Computed values

Formula & Symmetry & Case & Theory & Remark & Result \\
\hline
hexagonal molybdenum monocarbide (MoC) & P$\bar{6}$m2, hexagonal & potassium at the molybdenum position (KMo), rich limits set by the pure elements or spontaneous vacancies, ignoring other compounds & r²SCAN & not checked against measurements & solution energy (Mo-rich, K from bulk K) 10.08 eV; solution energy (C-rich, K from bulk K) 9.65 eV \\
amorphous In-Ga-Zn-O (In:Ga:Zn = 1:1:4) & - & O atom (bonded to 1 In and 3 Zn; 3.29 Å from the defect) at an O vacancy (charge 0; the missing O was bonded to 1 In and 2 Zn; nearest metals Zn at 1.6 Å, Zn at 1.7 Å, In at 1.8 Å, Zn at 2.8 Å and In at 3.0 Å) & HSE06 on r2SCAN geometries & such values missed their lab check; a learned potential made the glass & quadrupole coupling C_Q of ¹⁷O -1.31 MHz \\
amorphous indium gallium oxide with an atomic In:Ga ratio of 1:2 & - & O atom (bonded to 4 In; 3.44 Å from the defect) at an O vacancy (charge +2; the missing O was bonded to 2 In and 1 Ga; nearest metals In at 2.2 Å, In at 2.3 Å, Ga at 2.8 Å, Ga at 3.3 Å and Ga at 3.5 Å) & r²SCAN & such values missed their lab check; a learned potential made the glass; includes a lasting rearrangement of the glass & quadrupole coupling C_Q of ¹⁷O 4.82 MHz; field-gradient asymmetry η 0.15 \\
beta-gallium(III) oxide & C2/m, monoclinic & aluminum–titanium complex (AlGa–TiGa), charge +1, on the Ga site with 6 O at 1.94 to 2.07 Å, atom: Ti with 6 O at 1.88 to 2.11 Å, part of the defect & r2SCAN ΔSCF & such values missed their lab check, which had only other elements & initial-state part of the Ti 2p shift (relative to Ti on Ga's site at charge +1) 0.02 eV \\
Ga_Mo point defect in suspended monolayer 2H-MoSe$_2$ & - & - & r2SCAN+rVV10 & such values missed their lab check & transition level above valence band (-1/-2) 1.72 eV; transition level below conduction band (-1/-2) -0.15 eV; transition level relative to the vacuum level (-1/-2) -3.86 eV \\
tetragonal rutile stannic oxide & - & osmium at the tin position (OsSn), net spin 0 μB at charge +2 and 1 μB at charge +1, in a metastable form at charge +1 & HSE & a lower electronic state was found; such barriers missed their lab check, and real ones can be far lower & classical capture barrier from the configuration-coordinate curves (electron capture at charge +2) 0.26 eV; Marcus capture barrier (electron capture at charge +2) 0.27 eV; classical capture barrier from the configuration-coordinate curves (hole capture at charge +1) 0.05 eV; Marcus capture barrier (hole capture at charge +1) 0.05 eV \\
monoclinic hafnia & - & aluminum–copper complex ($\mathrm{Al_{Hf}}$–$\mathrm{Cu_{i}}$), charge +3, spin 1/2, about C1 symmetry, nucleus: O with 3 Hf at 2.14 to 2.20 Å, with the most spin & HSE & - & net p spin on the atom (in its PAW sphere) 0.618 electrons \\
A-type lanthana & - & hafnium–hafnium complex (HfLa–HfLa), charge -1, spin 1/2, about C1 symmetry, nucleus: O with 4 La at 2.31 to 2.57 Å, part of the defect, 5.09 Å from the atom with the most spin & DD-PBE0 on HSE06 geometries & this charge is never the stable one; the cell is far too small for this state & isotropic ¹⁷O hyperfine coupling a -2.53 MHz; axial ¹⁷O hyperfine coupling b (A∥ = a + 2b) -0.17 MHz; quadrupole coupling eQVzz/h of ¹⁷O -1.09 MHz; net spin on the atom (in its Voronoi cell) 0.003 electrons \\
gaseous MoCl(NCMe)⁻ & - & quintet, rearranged, anion of: (acetonitrile)chloromolybdenum & ωB97M-V//ωB97X-D3(BJ) & the singlet is spin-contaminated, so the true gap may differ much & electronic energy of the singlet relative to the quintet 0.58 eV \\
reaction TiCpCl2* → TiCl2* + (Cp)* on Si/Ti-terminated C54-TiSi2(131) (axes a < b < c) & - & - & harmonic transition-state theory on optB88-vdW//rev-vdW-DF2 & the same calculation in rev-vdW-DF2 missed its lab check on barriers; the barrier may be too low, as DFT didn't follow the whole path; a much lower path may exist; DFT didn't follow the whole path & log10 of the forward rate constant in s⁻¹ (200 °C) 0.4; log10 of the forward rate constant in s⁻¹ (300 °C) 2.7; log10 of the forward rate constant in s⁻¹ (400 °C) 4.3; log10 of the backward rate constant in s⁻¹ (300 °C, per site at unit coverages) 0.5 \\
orthorhombic disilicon dinitride oxide (Si$_2$N$_2$O) & Cmc2$_1$, orthorhombic & interstitial potassium atom ($\mathrm{K_{i}}$), in the lowest form on its migration path & GGA-PBEsol & not checked against measurements & lowest principal value of the elastic dipole (positive if it expands the crystal) (charge +1, Fermi level at the valence band top) 4.7 eV; middle principal value of the elastic dipole (positive if it expands the crystal) (charge +1, Fermi level at the valence band top) 5.3 eV; highest principal value of the elastic dipole (positive if it expands the crystal) (charge +1, Fermi level at the valence band top) 10.7 eV \\
reaction Ru(chd)(CO)3* → Ru(CO)3* + chd* on Ru(10-15) precovered with 5.9 CO per nm² & - & 1.69 nm² cell, chd: 1,3-cyclohexadiene & harmonic transition-state theory on optB88-vdW//rev-vdW-DF2 & the same calculation in rev-vdW-DF2 missed its lab check on clean surfaces' barriers; the barrier may be far too high, as the path may not begin at the reactant's lowest pose; any barrier to entering the layer is left out; may be too fast, as any rise to the separated fragments isn't counted; DFT didn't follow the whole path & log10 of the reaction probability per collision from the gas (300 °C, if the layer doesn't block it) 0.0 \\